DFT results

Pb3Sn2HgS6 (C2/m); hybrid DFT (HSE06) (remark: without LO-TO splitting); top zone-centre optical mode: 271 cm⁻¹
CaInAlSe4 (I-4); SevenNet-0 (machine-learned potential) (remark: doubtful: it relaxed to a cell whose proportions differ from the given one's by over 8%; without LO-TO splitting); top zone-centre optical mode: 355 cm⁻¹
CoNi2Ga (P4/mmm); DFT-PBEsol (remark: without LO-TO splitting); top zone-centre optical mode: 286 cm⁻¹
Sn2ZnSb2 (P3m1); PET-MAD-S 1.6 (machine-learned potential) (remark: without LO-TO splitting); top zone-centre optical mode: 190 cm⁻¹
Cd3Zn3S2Se4 (P3m1); Stillinger-Weber (force field) (remark: without LO-TO splitting); top zone-centre optical mode: 422 cm⁻¹
CoFe2Ni5 (Cmmm); MEAM (force field) (remark: without LO-TO splitting); top zone-centre optical mode: 306 cm⁻¹
Ti3Ru5 (Cmmm); MACE-MPA-0 (machine-learned potential) (remark: without LO-TO splitting); top zone-centre optical mode: 258 cm⁻¹
Ba7Y3O2 (Cmmm); DFT (r2SCAN) (remark: doubtful: it relaxed to a cell whose proportions differ from the given one's by over 8%; without LO-TO splitting); top zone-centre optical mode: 176 cm⁻¹
Cd2ZnSe2Te (P3m1); MACE-MPA-0 (machine-learned potential) (remark: without LO-TO splitting); top zone-centre optical mode: 198 cm⁻¹
Y2ScTiO6 (R-3); SevenNet-l3i5+D3(BJ) (machine-learned potential) (remark: without LO-TO splitting); top zone-centre optical mode: 602 cm⁻¹
PbMgSSe (Cm); MACE-MPA-0 (machine-learned potential) (remark: without LO-TO splitting); top zone-centre optical mode: 249 cm⁻¹
CoRuAs (F-43m); PET-OMat-S (machine-learned potential) (remark: without LO-TO splitting); top zone-centre optical mode: 268 cm⁻¹
MnBeSeTe (P3m1); MACE-MPA-0 (machine-learned potential) (remark: without LO-TO splitting); top zone-centre optical mode: 479 cm⁻¹
WCu8 (I4/mmm); PET-OMat-S (machine-learned potential) (remark: without LO-TO splitting); top zone-centre optical mode: 259 cm⁻¹
BaAuRhP2 (I-4m2); PET-OMat-S (machine-learned potential) (remark: without LO-TO splitting); top zone-centre optical mode: 272 cm⁻¹
Pb2CdSn3S6 (C2/m); PET-OMAD-S (machine-learned potential) (remark: without LO-TO splitting); top zone-centre optical mode: 239 cm⁻¹